Calculations on a neutral Sc vacancy (next to 7 Ag, 1 Bi and 6 Sc) in Sc6Ag5Bi (space group Immm) (24-atom cell) with HISS yield a DOS near EF (about ±0.4 eV) of 0.540 states/eV per atom.
With DFT (LDA), we obtain for a neutral vacancy on the Co sublattice (V_Co) (next to 8 Co, 1 Nb, 1 Ta and 2 Ti) in Co9NbTaTi (space group Amm2) (periodic cell with 24 atoms) a DOS near EF (about ±0.4 eV) of 1.304 states/eV per atom.
With DFT (LDA), we obtain for a neutral vacancy on the Mg sublattice (V_Mg) in SnAgMg (space group I4/mmm) (periodic cell with 30 atoms) a DOS near EF (about ±0.4 eV) of 0.363 states/eV per atom.
Calculations on Nb substituting for Hf in HfTi5N5 (space group C2/m) (1 in 4) with r2SCAN+SOC yield a DOS near EF (about ±0.4 eV) of 0.463 states/eV per atom.
Calculations on In at the Cu position (In_Cu) in L10 CuAu (1 of 16 replaced) with HISS (remark: doubtful: it relaxed to a cell whose proportions differ from the given one's by over 8%) yield a DOS near EF (about ±0.4 eV) of 0.224 states/eV per atom.
With r2SCAN+SOC, we obtain for a neutral vacancy on the W sublattice (V_W) (next to 8 Ta) in W3Ta4 (space group I4/mmm) (periodic cell with 35 atoms) a DOS near EF (about ±0.4 eV) of 0.837 states/eV per atom.
Calculations on O at the C position (O_C) (next to 3 Ti and 3 V) in V3Ti5C2N2 (space group Cm) (1 of 4 replaced) with hybrid DFT (HSE06) yield a DOS near EF (about ±0.4 eV) of 0.459 states/eV per atom.
With hybrid DFT (HSE06), we obtain for F at the O position (F_O) in Zr4C3O (space group Cmmm) (1 of 4 replaced) a DOS near EF (about ±0.4 eV) of 0.208 states/eV per atom.
With hybrid DFT (HSE06), we obtain for Mo4W3Ta4 (space group C2/m) a DOS near EF (about ±0.4 eV) of 0.444 states/eV per atom.
Calculations on Ru2CsAs2 (space group I4/mmm) with DFT-PBEsol yield a DOS near EF (about ±0.4 eV) of 0.737 states/eV per atom.
With DFT (r2SCAN), we obtain for Cu substituting for Ag in NbAgIn2 (space group P4/mmm) (1 in 8) a DOS near EF (about ±0.4 eV) of 0.312 states/eV per atom.
Calculations on NiRh4Si2 (space group R-3m) with hybrid DFT (HSE06) yield a DOS near EF (about ±0.4 eV) of 0.511 states/eV per atom.
With mBEEF, we obtain for Zr at the Sr position (Zr_Sr) (4-fold site) in Mg2Sr3 (space group P4/mbm) (1 of 18 replaced) a DOS near EF (about ±0.4 eV) of 1.041 states/eV per atom.
Calculations on a neutral vacancy on the Tm sublattice (V_Tm) in Al2Tm (space group Fd-3m) (periodic cell with 24 atoms) with HSE12s (remark: doubtful: the cells may be in different spin or electronic states, so their differences needn't come from the stated change) yield a DOS near EF (about ±0.4 eV) of 0.400 states/eV per atom and a spin polarisation of the electronic states near the Fermi level of -2.03 %.
Calculations on IrTi2Ge2 (space group C2/m) with r2SCAN+D3(BJ)-ATM yield a DOS near EF (about ±0.4 eV) of 0.579 states/eV per atom.
Calculations on Hf at the Zr position (Hf_Zr) in InFe2Zr2 (space group P4/mbm) (1 of 12 replaced) with HISS (remark: doubtful: the cells may be in different spin or electronic states, so their differences needn't come from the stated change) yield a DOS near EF (about ±0.4 eV) of 0.418 states/eV per atom, a spin polarisation of the electronic states near the Fermi level of 11.86 %, a net magnetic moment of the simulation cell (spin only) of 25.55 μB and a maximum local spin moment of 3.149 μB.
With SG4, we obtain for Ni3CuTi12 (space group I4/mmm) a DOS near EF (about ±0.4 eV) of 1.200 states/eV per atom.
Calculations on InIrO4 (space group P2/c) with HISS (remark: doubtful: a missing or small moment may come from starting with too little spin, or none) yield a DOS near EF (about ±0.4 eV) of 0.018 states/eV per atom.
With DFT-PBEsol, we obtain for Cl at the C position (Cl_C) in AlTi2C MAX phase (space group P6_3/mmc) (1 of 8 replaced) a DOS near EF (about ±0.4 eV) of 0.447 states/eV per atom.
Calculations on Zr at the Co position (Zr_Co) in L10 PtCo (1 of 16 replaced) with hybrid DFT (HSE06) yield a DOS near EF (about ±0.4 eV) of 0.337 states/eV per atom, a spin polarisation of the electronic states near the Fermi level of -32.22 %, a net magnetic moment of the simulation cell (spin only) of 36.71 μB and a maximum local spin moment of 2.452 μB.
With r2SCAN+SOC, we obtain for Zn at the Si position (Zn_Si) (next to 3 Co, 4 Hf, 1 Nb and 1 Si) in CoNbHfSi2 (space group C2/m) (1 of 12 replaced) a DOS near EF (about ±0.4 eV) of 0.567 states/eV per atom.
With r2SCAN+SOC, we obtain for ZnRh3 (space group R-3m) a DOS near EF (about ±0.4 eV) of 1.079 states/eV per atom.
With AM05, we obtain for a neutral Ce vacancy in CeRu2Ge2 (space group I4/mmm) (25-atom cell) a DOS near EF (about ±0.4 eV) of 1.665 states/eV per atom, a spin polarisation of the electronic states near the Fermi level of 31.35 %, a net magnetic moment of the simulation cell (spin only) of 1.909 μB and a maximum local spin moment of 0.427 μB.
With hybrid DFT (HSE06), we obtain for In5Rh (space group I4/mcm) a DOS near EF (about ±0.4 eV) of 0.359 states/eV per atom.